Relaxed structures from a DFT study of the reaction Mg-O-H* + SiCl4 → Mg-O-SiCl3* + HCl (next cycle's ligand exchange; following O-H* + MgCp2 → O-Mg(C5H5)* + CpH and then O-Mg(C5H5)* + H2O → O-Mg(OH)* + CpH; the grafted Mg is bonded to two O and one OH of the surface) on α-cristobalite SiO2(101) with 4.9 single silanols per nm²

They can include metastable forms, forms that only their symmetry keeps from distorting, and reference structures, such as a clean host or a free molecule. Many lattices were held, and may come from another functional. Learned potentials proposed many of the starting structures, and made any amorphous part.

A slab (3 Cl, 15 H, 1 Mg, 65 O and 33 Si atoms), relaxed in r2SCAN+rVV10 with the first 40 atoms held:
117
Lattice="12.8567 0 0 -2.0524 12.6918 0 0 0 27.5" pbc="T T F"
H 7.08 2.814 6
H 3.353 5.987 6
H -0.375 9.16 6
H 8.755 12.333 6
H 1.73 0.184 6.474
H 10.859 3.357 6.474
H 7.132 6.53 6.474
H 3.405 9.703 6.474
O 5.86 1.102 7.332
O 2.133 4.275 7.332
O 11.262 7.448 7.332
O 7.535 10.621 7.332
Si 6.589 2.542 7.355
Si 2.862 5.715 7.355
Si -0.866 8.888 7.355
Si 8.264 12.061 7.355
Si 2.254 0.295 7.843
O 9.267 0.518 7.773
Si 11.383 3.467 7.843
O 5.539 3.691 7.773
Si 7.656 6.64 7.843
O 1.812 6.864 7.773
Si 3.929 9.813 7.843
O 10.941 10.037 7.773
O 0 2.816 7.898
O 9.129 5.989 7.898
O 5.402 9.162 7.898
O 1.675 12.335 7.898
Si 5.232 0.017 8.345
O 2.383 1.84 8.29
Si 1.505 3.19 8.345
O 11.512 5.013 8.29
Si 10.634 6.363 8.345
O 7.785 8.186 8.29
Si 6.907 9.536 8.345
O 4.058 11.358 8.29
O 7.806 2.577 8.414
O 4.078 5.75 8.414
O 0.351 8.923 8.414
O 9.481 12.096 8.414
Si 9.104 1.722 8.843
Si 5.382 4.896 8.842
O 10.411 2.671 8.867
O 6.681 5.853 8.865
Si 1.649 8.064 8.86
O 2.955 9.017 8.863
Si 10.778 11.236 8.859
O -0.776 12.195 8.865
O 5.289 0.643 9.832
O 10.673 7.019 9.815
O 6.885 10.182 9.831
O 1.537 3.768 9.859
O 8.875 1.156 10.339
O 5.212 4.293 10.328
O 1.453 7.475 10.35
O 10.555 10.676 10.357
O 1.708 11.631 11.147
Si 4.52 0.348 11.211
O 9.228 5.322 11.183
Si 10 6.748 11.249
O 0.048 2.138 11.305
Si 0.88 3.529 11.313
O 5.438 8.542 11.28
Si 6.25 9.935 11.293
O 3.541 1.593 11.536
O -0.107 4.759 11.643
O 8.96 7.933 11.59
O 5.248 11.155 11.687
Si 5.706 4.546 11.847
Si 9.387 1.373 11.855
Si 1.929 7.705 11.889
Si 11.06 10.826 11.894
O 10.818 0.669 12.064
O 7.171 3.924 12.113
O 3.395 7.059 12.113
O -0.329 10.209 12.066
O 9.558 2.928 12.246
O 5.807 6.11 12.197
Si 8.719 4.308 12.346
O 2.043 9.262 12.253
O -1.721 12.387 12.334
O 5.632 0.376 12.431
Si 12.353 1.068 12.388
O 11.156 6.749 12.377
Si 4.93 7.459 12.388
O 7.434 9.942 12.391
Si 1.205 10.652 12.398
O 2.03 3.486 12.468
Si 3.425 2.708 12.7
Si 8.736 9.046 12.749
O 8.29 0.663 12.822
O 4.638 3.763 12.778
Si -0.374 5.906 12.76
O 0.886 6.908 12.844
O 10.016 10.028 12.843
Si 5.008 12.327 12.755
O 12.513 1.808 13.835
O 8.951 5.03 13.788
O 1.443 11.401 13.756
O 5.119 8.049 13.881
O 3.489 1.832 14.097
H 9.85 4.978 14.147
O -0.746 5.193 14.18
H 6.023 8.144 14.21
O 8.377 8.314 14.156
H 8.689 7.409 14.279
O 4.606 11.814 14.259
H -0.352 4.329 14.351
Mg 2.599 12.69 14.457
H 12.526 1.253 14.619
H 3.798 2.27 14.905
H 5.213 11.921 15.011
Cl 7.038 3.216 15.762
O 5.133 0.917 16.042
Si 6.343 1.577 16.778
Cl 7.967 0.277 16.893
Cl 5.939 2.145 18.684

A slab (3 Cl, 15 H, 1 Mg, 65 O and 33 Si atoms), relaxed in r2SCAN+rVV10 with the first 40 atoms held:
117
Lattice="12.8567 0 0 -2.0524 12.6918 0 0 0 27.5" pbc="T T F"
H 7.08 2.814 6
H 3.353 5.987 6
H -0.375 9.16 6
H 8.755 12.333 6
H 1.73 0.184 6.474
H 10.859 3.357 6.474
H 7.132 6.53 6.474
H 3.405 9.703 6.474
O 5.86 1.102 7.332
O 2.133 4.275 7.332
O 11.262 7.448 7.332
O 7.535 10.621 7.332
Si 6.589 2.542 7.355
Si 2.862 5.715 7.355
Si -0.866 8.888 7.355
Si 8.264 12.061 7.355
Si 2.254 0.295 7.843
O 9.267 0.518 7.773
Si 11.383 3.467 7.843
O 5.539 3.691 7.773
Si 7.656 6.64 7.843
O 1.812 6.864 7.773
Si 3.929 9.813 7.843
O 10.941 10.037 7.773
O 0 2.816 7.898
O 9.129 5.989 7.898
O 5.402 9.162 7.898
O 1.675 12.335 7.898
Si 5.232 0.017 8.345
O 2.383 1.84 8.29
Si 1.505 3.19 8.345
O 11.512 5.013 8.29
Si 10.634 6.363 8.345
O 7.785 8.186 8.29
Si 6.907 9.536 8.345
O 4.058 11.358 8.29
O 7.806 2.577 8.414
O 4.078 5.75 8.414
O 0.351 8.923 8.414
O 9.481 12.096 8.414
Si 9.104 1.723 8.844
Si 5.377 4.896 8.835
O 10.409 2.673 8.867
O 6.682 5.846 8.867
Si 1.651 8.065 8.857
O 2.956 9.019 8.863
Si 10.779 11.236 8.864
O -0.775 12.194 8.863
O 5.299 0.643 9.832
O 10.675 6.974 9.837
O 6.891 10.182 9.832
O 1.542 3.777 9.854
O 8.866 1.171 10.343
O 5.151 4.287 10.308
O 1.473 7.475 10.347
O 10.576 10.681 10.367
O 1.731 11.616 11.14
Si 4.536 0.334 11.209
O 0.049 2.131 11.279
Si 0.88 3.516 11.303
O 9.236 5.317 11.285
Si 10.037 6.726 11.294
O 5.509 8.492 11.28
Si 6.278 9.91 11.299
O 3.546 1.567 11.54
O -0.106 4.747 11.644
O 9.014 7.93 11.621
O 5.242 11.098 11.708
Si 5.687 4.496 11.814
Si 9.392 1.359 11.858
Si 1.973 7.71 11.877
Si 11.086 10.849 11.906
O 10.829 0.668 12.029
O 7.14 3.812 11.985
O 3.437 7.056 12.097
O -0.305 10.223 12.084
O 5.835 6.05 12.198
O 2.078 9.263 12.248
O 9.529 2.905 12.31
O -1.703 12.408 12.335
O 5.651 0.358 12.429
Si 12.356 1.08 12.398
Si 8.649 4.263 12.358
O 11.198 6.713 12.42
Si 4.98 7.416 12.382
O 7.467 9.938 12.391
Si 1.236 10.651 12.402
O 2.029 3.468 12.457
Si 3.413 2.684 12.696
O 8.307 0.616 12.813
O 4.632 3.734 12.774
Si -0.306 5.89 12.77
O 0.931 6.921 12.835
Si 8.775 9.057 12.763
Si 5.018 12.292 12.755
O 10.046 10.043 12.857
O 8.735 5.007 13.805
O 1.503 11.395 13.758
O 12.495 1.711 13.881
O 5.173 7.997 13.88
H 12.322 2.648 14.028
O 3.479 1.815 14.097
O -0.46 5.072 14.169
H 6.079 8.132 14.188
O 8.415 8.323 14.173
H 8.723 7.414 14.273
O 4.636 11.806 14.278
Mg 4.673 0.028 14.453
H 8.311 4.559 14.55
H 3.726 2.287 14.905
H -0.465 5.562 14.994
H 5.255 12.023 14.991
Cl 6.398 3.78 15.866
O 5.253 1.004 15.98
Cl 8.254 1.105 16.355
Si 6.356 1.864 16.666
Cl 6.126 2.087 18.668

A slab (3 Cl, 15 H, 1 Mg, 65 O and 33 Si atoms), relaxed in r2SCAN+rVV10 with the first 40 atoms held:
117
Lattice="12.8567 0 0 -2.0524 12.6918 0 0 0 27.5" pbc="T T F"
H 7.08 2.814 6
H 3.353 5.987 6
H -0.375 9.16 6
H 8.755 12.333 6
H 1.73 0.184 6.474
H 10.859 3.357 6.474
H 7.132 6.53 6.474
H 3.405 9.703 6.474
O 5.86 1.102 7.332
O 2.133 4.275 7.332
O 11.262 7.448 7.332
O 7.535 10.621 7.332
Si 6.589 2.542 7.355
Si 2.862 5.715 7.355
Si -0.866 8.888 7.355
Si 8.264 12.061 7.355
Si 2.254 0.295 7.843
O 9.267 0.518 7.773
Si 11.383 3.467 7.843
O 5.539 3.691 7.773
Si 7.656 6.64 7.843
O 1.812 6.864 7.773
Si 3.929 9.813 7.843
O 10.941 10.037 7.773
O 0 2.816 7.898
O 9.129 5.989 7.898
O 5.402 9.162 7.898
O 1.675 12.335 7.898
Si 5.232 0.017 8.345
O 2.383 1.84 8.29
Si 1.505 3.19 8.345
O 11.512 5.013 8.29
Si 10.634 6.363 8.345
O 7.785 8.186 8.29
Si 6.907 9.536 8.345
O 4.058 11.358 8.29
O 7.806 2.577 8.414
O 4.078 5.75 8.414
O 0.351 8.923 8.414
O 9.481 12.096 8.414
Si 9.105 1.72 8.846
Si 5.383 4.897 8.84
O 10.409 2.673 8.867
O 6.681 5.855 8.864
Si 1.65 8.063 8.858
O 2.954 9.018 8.863
Si 10.777 11.235 8.855
O -0.776 12.193 8.866
O 5.305 0.661 9.822
O 10.669 7.012 9.819
O 6.865 10.198 9.83
O 1.526 3.76 9.864
O 8.898 1.136 10.34
O 5.222 4.295 10.326
O 1.467 7.458 10.344
O 10.535 10.662 10.343
O 1.736 11.635 11.099
Si 4.53 0.36 11.196
O 9.239 5.317 11.21
O 0.041 2.138 11.332
Si 0.875 3.525 11.325
Si 10.008 6.743 11.259
O 5.461 8.534 11.274
Si 6.257 9.937 11.301
O 3.546 1.601 11.517
O 8.965 7.925 11.604
O -0.099 4.764 11.663
Si 5.72 4.541 11.843
O 5.238 11.123 11.766
Si 9.411 1.35 11.859
Si 1.95 7.702 11.877
Si 11.083 10.808 11.865
O -0.306 10.177 11.976
O 10.843 0.659 12.096
O 7.18 3.909 12.117
O 3.417 7.06 12.12
O 9.57 2.909 12.235
O 5.828 6.104 12.203
O 2.077 9.264 12.21
Si 1.217 10.643 12.331
O -1.679 12.367 12.296
O 5.64 0.415 12.411
Si 12.387 1.041 12.417
Si 8.731 4.285 12.357
O 11.167 6.756 12.384
Si 4.954 7.455 12.385
O 7.459 9.953 12.381
O 2.037 3.491 12.472
Si 3.432 2.709 12.684
Si 8.756 9.056 12.747
O 8.302 0.644 12.823
O 4.645 3.764 12.768
Si -0.359 5.921 12.771
O 0.905 6.92 12.841
O 10.053 10.014 12.836
Si 4.985 12.35 12.769
O 1.419 11.391 13.688
O 8.957 4.963 13.821
O 12.575 1.712 13.885
O 5.172 8.064 13.872
O 3.509 1.831 14.079
H 9.864 4.934 14.16
O -0.737 5.241 14.203
H 6.085 8.085 14.192
O 8.37 8.354 14.165
O 4.512 11.956 14.306
H 8.775 7.503 14.368
H -0.256 4.452 14.473
Mg 2.464 12.666 14.544
H 0.102 1.176 14.591
H 3.336 2.301 14.919
H 5.056 11.448 14.914
O 4.274 0.304 16.387
Cl -0.791 12.603 16.484
Cl 2.712 2.798 16.979
Si 3.017 0.741 17.197
Cl 3.092 0.373 19.187

A slab (3 Cl, 15 H, 1 Mg, 65 O and 33 Si atoms), relaxed in r2SCAN+rVV10 with the first 40 atoms held:
117
Lattice="12.8567 0 0 -2.0524 12.6918 0 0 0 27.5" pbc="T T F"
H 7.08 2.814 6
H 3.353 5.987 6
H -0.375 9.16 6
H 8.755 12.333 6
H 1.73 0.184 6.474
H 10.859 3.357 6.474
H 7.132 6.53 6.474
H 3.405 9.703 6.474
O 5.86 1.102 7.332
O 2.133 4.275 7.332
O 11.262 7.448 7.332
O 7.535 10.621 7.332
Si 6.589 2.542 7.355
Si 2.862 5.715 7.355
Si -0.866 8.888 7.355
Si 8.264 12.061 7.355
Si 2.254 0.294 7.843
O 9.266 0.518 7.774
Si 11.383 3.467 7.843
O 5.539 3.691 7.774
Si 7.656 6.64 7.843
O 1.812 6.864 7.774
Si 3.929 9.813 7.843
O 10.942 10.037 7.774
O 0 2.816 7.898
O 9.129 5.989 7.898
O 5.402 9.162 7.898
O 1.675 12.335 7.898
Si 5.232 0.017 8.345
O 2.383 1.84 8.29
Si 1.505 3.19 8.345
O 11.512 5.013 8.29
Si 10.634 6.363 8.345
O 7.785 8.186 8.29
Si 6.907 9.536 8.345
O 4.058 11.358 8.29
O 7.806 2.577 8.414
O 4.078 5.75 8.414
O 0.351 8.923 8.414
O 9.48 12.096 8.414
Si 9.104 1.721 8.844
Si 5.382 4.896 8.843
O 10.411 2.67 8.868
O 6.68 5.854 8.865
Si 1.649 8.065 8.86
O 2.956 9.018 8.864
Si 10.778 11.236 8.858
O -0.776 12.195 8.866
O 5.289 0.646 9.831
O 10.667 7.019 9.816
O 6.886 10.185 9.83
O 1.538 3.77 9.859
O 8.875 1.149 10.337
O 5.216 4.292 10.329
O 1.455 7.479 10.352
O 10.556 10.671 10.353
O 1.709 11.635 11.146
Si 4.52 0.352 11.21
O 9.227 5.329 11.197
O 0.041 2.151 11.309
Si 0.88 3.537 11.315
Si 9.999 6.754 11.254
O 5.446 8.541 11.281
Si 6.251 9.939 11.292
O 3.541 1.597 11.536
O -0.099 4.773 11.645
O 8.963 7.942 11.601
O 5.242 11.154 11.684
Si 5.71 4.545 11.849
Si 9.39 1.367 11.852
Si 1.934 7.712 11.89
Si 11.067 10.83 11.888
O 10.822 0.664 12.061
O 7.173 3.923 12.122
O 3.399 7.064 12.114
O -0.325 10.207 12.062
O 9.56 2.923 12.236
O 5.809 6.109 12.199
O 2.051 9.269 12.253
O -1.708 12.393 12.314
O 5.634 0.383 12.428
Si 12.357 1.068 12.384
Si 8.723 4.304 12.353
O 11.159 6.759 12.378
Si 4.936 7.46 12.389
O 7.436 9.956 12.389
Si 1.208 10.656 12.396
O 2.031 3.49 12.469
Si 3.426 2.71 12.701
O 8.296 0.655 12.821
O 4.64 3.764 12.78
Si -0.37 5.919 12.762
O 0.89 6.92 12.848
Si 8.738 9.064 12.752
O 10.02 10.042 12.843
Si 5.006 12.327 12.753
O 12.518 1.792 13.838
O 8.963 5.004 13.803
O 1.441 11.406 13.754
O 5.126 8.051 13.882
O 3.488 1.833 14.097
H 9.87 4.965 14.146
O -0.747 5.212 14.183
H 6.03 8.142 14.211
O 8.369 8.351 14.166
H 8.732 7.474 14.336
O 4.593 11.817 14.254
H -0.314 4.377 14.391
Mg 4.647 0.004 14.457
H 12.543 1.225 14.614
H 3.799 2.267 14.907
H 5.201 11.873 15.011
Cl 7.193 3.068 15.772
O 5.115 0.923 16.049
Si 6.353 1.509 16.803
Cl 7.872 0.096 16.992
Cl 5.944 2.148 18.686

A slab (3 Cl, 15 H, 1 Mg, 65 O and 33 Si atoms), relaxed in r2SCAN+rVV10 with the first 40 atoms held:
117
Lattice="12.8567 0 0 -2.0524 12.6918 0 0 0 27.5" pbc="T T F"
H 7.08 2.814 6
H 3.353 5.987 6
H -0.375 9.16 6
H 8.755 12.333 6
H 1.73 0.184 6.474
H 10.859 3.357 6.474
H 7.132 6.53 6.474
H 3.405 9.703 6.474
O 5.86 1.102 7.332
O 2.133 4.275 7.332
O 11.262 7.448 7.332
O 7.535 10.621 7.332
Si 6.589 2.542 7.355
Si 2.862 5.715 7.355
Si -0.866 8.888 7.355
Si 8.264 12.061 7.355
Si 2.254 0.295 7.843
O 9.267 0.518 7.773
Si 11.383 3.467 7.843
O 5.539 3.691 7.773
Si 7.656 6.64 7.843
O 1.812 6.864 7.773
Si 3.929 9.813 7.843
O 10.941 10.037 7.773
O 0 2.816 7.898
O 9.129 5.989 7.898
O 5.402 9.162 7.898
O 1.675 12.335 7.898
Si 5.232 0.017 8.345
O 2.383 1.84 8.29
Si 1.505 3.19 8.345
O 11.512 5.013 8.29
Si 10.634 6.363 8.345
O 7.785 8.186 8.29
Si 6.907 9.536 8.345
O 4.058 11.358 8.29
O 7.806 2.577 8.414
O 4.078 5.75 8.414
O 0.351 8.923 8.414
O 9.481 12.096 8.414
Si 9.11 1.722 8.848
O 10.408 2.679 8.867
Si 5.379 4.896 8.853
O 6.682 5.85 8.864
Si 1.649 8.063 8.853
O 2.954 9.02 8.864
Si 10.778 11.235 8.855
O -0.776 12.193 8.864
O 1.51 3.83 9.821
O 10.65 7.015 9.819
O 6.955 10.182 9.818
O 5.237 0.62 9.86
O 8.93 1.146 10.349
O 1.458 7.454 10.335
O 10.55 10.653 10.343
O 5.197 4.341 10.36
O 9.181 5.36 11.227
O 5.432 8.528 11.186
Si 6.251 9.919 11.232
O 1.62 11.709 11.245
Si 4.498 0.397 11.284
O 0.044 2.173 11.251
Si 0.827 3.593 11.26
Si 9.968 6.777 11.256
O 5.234 11.148 11.527
O -0.194 4.805 11.581
O 8.941 7.981 11.583
O 3.588 1.67 11.663
Si 9.4 1.384 11.881
Si 5.658 4.577 11.897
Si 1.908 7.713 11.872
Si 11.037 10.85 11.879
O 3.385 7.109 12.144
O -0.376 10.19 12.102
O 10.85 0.764 12.186
O 7.124 3.96 12.164
O 2.02 9.28 12.191
O -1.691 12.421 12.237
O 9.493 2.946 12.258
O 5.781 6.148 12.268
Si 12.416 1.118 12.394
O 1.988 3.631 12.379
Si 8.675 4.333 12.382
O 11.12 6.795 12.391
Si 4.924 7.511 12.356
O 7.367 9.946 12.399
Si 1.154 10.643 12.422
O 5.649 0.313 12.48
Si -0.412 5.928 12.733
Si 8.704 9.09 12.744
Si 5.031 12.26 12.66
O 8.295 0.604 12.794
Si 3.324 2.819 12.794
O 4.596 3.82 12.844
O 0.861 6.918 12.822
O 9.956 10.102 12.833
O 8.929 5.019 13.838
O 5.174 8.268 13.789
O 1.42 11.257 13.845
O -0.179 1.782 13.856
O -0.774 5.207 14.149
H 6.072 8.169 14.144
O 4.735 11.498 14.113
H 0.725 1.723 14.2
O 2.98 2.195 14.238
H 9.844 4.982 14.159
O 8.339 8.356 14.152
H 5.022 10.574 14.204
H 8.727 7.488 14.319
H -0.33 4.377 14.359
Mg 2.849 12.13 14.616
H 3.715 1.9 14.829
O 4.992 1.105 15.554
Si 5.402 0.885 17.061
Cl 3.331 11.481 17.237
Cl 7.269 1.511 17.526
Cl 4.104 1.633 18.419
